{"formula": "InGaZnO4", "sg": "P2/m", "case": "interstitial F, Ga and Zn ordered in rows, charge 0, spin 1/2, about Cs symmetry, nucleus: In with 6 O at 2.16 to 2.25 Å, 5.15 Å from the atom with the most spin", "xc": "r2SCAN on HSE06 geometries", "¹¹⁵In nuclear quadrupole coupling constant [MHz]": 197, "spin density integrated over the atom's Voronoi cell [electrons]": -0.001}
{"formula": "bixbyite In2O3", "sg": "Ia-3", "case": "C on O's site next to a vacancy of O, charge +1, spin 1/2, about C1 symmetry, nucleus: In with 5 O at 2.12 to 2.23 Å and 1 C at 2.45 Å, 2.45 Å from the atom with the most spin", "xc": "r2SCAN on HSE06 geometries", "remark": "this charge is never the stable one", "¹¹⁵In nuclear quadrupole coupling constant [MHz]": 80.5, "spin density integrated over the atom's Voronoi cell [electrons]": 0.052}